DFT results

- Au2MgGeS3Se (space group Cm, #8): SG4 theoretical band gap 0.6 eV
- AgIn8 (space group I4/mmm, #139): PET-MAD-S 1.6 (machine-learned potential) volume 25 Å³ per atom
- BaSr2In3, (101) film, about 8 Å thick ({310} on the underlying cubic axes), with Ga for the outermost In: r2SCAN meta-GGA work function 2.9 eV
- MnCu5Ge2 (space group Amm2, #38): HSE06 hybrid DFT (remark: not the ground state) theoretical band gap 0.0 eV
- (001)-oriented Rh4InSn6 surface (space group I-42m, #121), 9.7 Å film: r2SCAN meta-GGA work function 4.7 eV
- Ag2Cu5 (space group R-3m): r2SCAN meta-GGA formation energy 0.1 eV per atom
- HfFe5B2 (space group Immm, #71): r2SCAN+rVV10 density of states within about 0.4 eV of the Fermi level 0.383 states/eV per atom, spin polarisation near the Fermi level -2.56 %, largest spin moment on one atom 2.444 μB
- (100)-oriented Pd6ZnSi surface (space group I4/mmm, #139), 6.1 Å film: r2SCAN meta-GGA work function 5.0 eV
- Ga4Al4P7As (space group R3m): CAM-B3LYP theoretical widest gap near the Fermi level 4.485 eV, theoretical gap between filled and empty levels 4.485 eV
- CaLaCo4P4 (space group P4/mmm), neutral B interstitial, 40-atom cell: HSE06 hybrid DFT density of states within about 0.4 eV of the Fermi level 0.339 states/eV per atom, spin polarisation near the Fermi level -1.17 %, net spin moment of the cell 15.03 μB, largest spin moment on one atom 1.083 μB
- Au2CuGa2 (space group Fmm2, #42): r2SCAN+SOC density of states within about 0.4 eV of the Fermi level 0.292 states/eV per atom
- pyrite-type PdSe2, substitutional Mg impurity at the Pd site, 1 in 8: HSE06 hybrid DFT substitution energy -1.6 eV
- ZrSi2O6 (space group C2/c, #15), substitutional S impurity at the O site (site 3 of 3), 1 in 24: HSE06 hybrid DFT theoretical widest gap near the Fermi level 5.239 eV, theoretical gap between filled and empty levels 5.239 eV
- (10-10)-oriented Ti3TaSn2 surface (space group P-3m1, #164), 8.1 Å film: DFT (PBEsol) surface energy 1.9 J/m²
- BaPtGe3 (space group I4mm, #107), substitutional Bi impurity at the Ge site (5-fold site), 1 in 15: r2SCAN meta-GGA lattice constant a 4.647 Å, lattice constant c 10.31 Å, mean distance from the doped site to its 5 nearest neighbours 2.900 Å, change in volume per atom 2.767 %
- Rb2BaSn2Se4 (space group C2/m): SevenNet-l3i5 (machine-learned potential) (remark: without LO-TO splitting) highest zone-center phonon frequency 173 cm⁻¹